Calculated properties

[PBE] Cd3SSeTe (No. 44), neutral Te on the S site (TeS), 30-atom supercell, referenced to the pure elements: formation energy E_f = 0.36 eV
[PET-MAD-S 1.6 (machine-learned potential)] AlGa3In2N6 (No. 8), neutral Al on the Ga site (AlGa) (site 2 of 3), 36-atom supercell, referenced to the pure elements: formation energy E_f = -1.93 eV
[RPBE] N3NbTaTi (No. 143), neutral Ti vacancy (VTi), 36-atom supercell, referenced to the pure elements (remark: doubtful: it includes the strain energy of another functional's geometry): formation energy E_f = 5.69 eV
[r2SCAN+D3(BJ)] 2H-tungsten disulfide, neutral W vacancy (VW), supercell of 24 atoms, under tungsten-rich conditions: formation energy E_f = 6.62 eV
[PET-OMat-S (machine-learned potential)] ordered In0.5Ga0.5As0.5P0.5 (No. 25), neutral Ga on the As site (GaAs) (next to 4 Ga), 24-atom supercell, referenced to the pure elements: formation energy E_f = 1.90 eV
[LDA] HfN2W (No. 143), neutral Hf vacancy (VHf) (3-fold site), 36-atom supercell, referenced to the pure elements (remark: doubtful: it includes the strain energy of another functional's geometry): formation energy E_f = 5.91 eV
[LDA] BiGeSbSe4 (No. 160), neutral Se vacancy (VSe) (next to 3 Sb), 28-atom supercell, referenced to the pure elements (remark: doubtful: it includes the strain energy of another functional's geometry): formation energy E_f = 1.77 eV
[PET-OMAD-S (machine-learned potential)] rock-salt aluminum arsenide, neutral Al vacancy (VAl), supercell of 54 atoms, under aluminum-rich conditions: formation energy E_f = 1.53 eV
[SevenNet-0 (machine-learned potential)] AlAs3Ga2 (No. 1), neutral Ga vacancy (VGa) (site 4 of 4), 24-atom supercell, referenced to the pure elements: formation energy E_f = 2.19 eV
[MACE-MPA-0 (machine-learned potential)] Ge3Si2Sn (No. 119), neutral Sn vacancy (VSn), 30-atom supercell, referenced to the pure elements: formation energy E_f = 0.91 eV
[PBE] Si7C5Ge2 (P1), neutral Ge vacancy (site 1 of 2), 28-atom cell, from the pure elements: formation energy E_f = 0.57 eV
[LDA] ordered In0.5Ga0.5N (No. 156), neutral N vacancy (VN) (next to 3 Ga and 1 In), 36-atom supercell, referenced to the pure elements: formation energy E_f = 3.09 eV
[PBE] AlMgO4Sc (No. 160), neutral Mg interstitial (Mg_i), +0.5% biaxial strain in the (0001) plane of the ordered structure, 28-atom supercell, referenced to the pure elements: formation energy E_f = 4.50 eV
[LDA] niobium diselenide, neutral Nb vacancy (VNb) in a sheet, supercell of 36 atoms, under niobium-rich conditions (remark: doubtful: it includes the strain energy of another functional's geometry): formation energy E_f = 5.16 eV
[MACE-MPA-0 (machine-learned potential)] GaIn2Se4, neutral Se vacancy (VSe) (next to 1 Ga) in a sheet, 28-atom supercell, referenced to the pure elements: formation energy E_f = 0.91 eV
[PET-OMat-S (machine-learned potential)] HfN4Nb2Ta (No. 25), neutral Nb on the Hf site (NbHf), 32-atom supercell, referenced to the pure elements: formation energy E_f = 1.39 eV
[AM05] Pb3S5Sn2 (No. 12), neutral Pb vacancy (VPb) (site 2 of 2), 30-atom supercell, referenced to the pure elements (remark: doubtful: it includes the strain energy of another functional's geometry): formation energy E_f = 1.27 eV
[revPBE] CGeSi2 (No. 156), neutral Si on the Ge site (SiGe) (site 1 of 3), 36-atom supercell, referenced to the pure elements (remark: doubtful: it includes the strain energy of another functional's geometry): formation energy E_f = -0.43 eV
[WC] ordered Al0.5Ga0.5F3 (No. 148), neutral Ga interstitial (Ga_i), 32-atom supercell, referenced to the pure elements (remark: doubtful: it includes the strain energy of another functional's geometry): formation energy E_f = 3.94 eV
[PET-MAD-S 1.6 (machine-learned potential)] AsGaInN (No. 160), neutral Ga on the In site (GaIn), 28-atom supercell, referenced to the pure elements: formation energy E_f = 0.17 eV
[r2SCAN] SnGeSi2O8 (Cmmm), neutral Si vacancy, 24-atom cell, from the pure elements: formation energy E_f = 14.40 eV
[LDA] GeN2OSi (No. 1), neutral Si on the Ge site (SiGe), 30-atom supercell, referenced to the pure elements (remark: doubtful: it includes the strain energy of another functional's geometry): formation energy E_f = -2.73 eV
[TPSS] Al3AsPSb (No. 156), neutral Al on the Sb site (AlSb), 24-atom supercell, referenced to the pure elements (remark: doubtful: it includes the strain energy of another functional's geometry): formation energy E_f = 1.77 eV
[SevenNet-0 (machine-learned potential)] TaIrCo2 (P4/mmm), neutral Ir vacancy, 32-atom cell, from the pure elements: formation energy E_f = 2.26 eV
[PET-OMAD-S+D3(BJ) (machine-learned potential)] CdSe3Zn2 (No. 186), neutral Zn vacancy (VZn) (site 1 of 2), 48-atom supercell, referenced to the pure elements: formation energy E_f = 2.79 eV
[PBEsol] Pb6S5Se (No. 10), neutral S vacancy (VS) (site 3 of 3), 24-atom supercell, referenced to the pure elements: formation energy E_f = 2.20 eV
[PBE] Ba2O6SnZr (No. 123), neutral O vacancy (VO) (next to 2 Zr), 30-atom supercell, referenced to the pure elements (remark: doubtful: it includes the strain energy of another functional's geometry): formation energy E_f = 6.34 eV
[PBEsol] F6Na2Th (No. 189), neutral O at an interstitial site (O_i), 27-atom supercell, referenced to the pure elements: formation energy E_f = 2.42 eV
[PBE] Na2LiF3 (P-3m1), neutral Li vacancy, 24-atom cell, from the pure elements: formation energy E_f = 6.49 eV
[PBE] Ge2N4Si (No. 11), neutral N vacancy (VN) (site 3 of 4), 28-atom supercell, referenced to the pure elements (remark: doubtful: it includes the strain energy of another functional's geometry): formation energy E_f = 3.85 eV
[PBEsol] ordered Cd0.6Hg0.2Zn0.2Se (No. 8), neutral Zn vacancy (VZn), 40-atom supercell, referenced to the pure elements (remark: doubtful: it relaxed to a cell whose proportions differ from the given one's by over 8%): formation energy E_f = 3.04 eV
[PBE] thortveitite-type yttrium disilicate, neutral Si vacancy (VSi), 33-atom supercell, referenced to the pure elements: formation energy E_f = 15.42 eV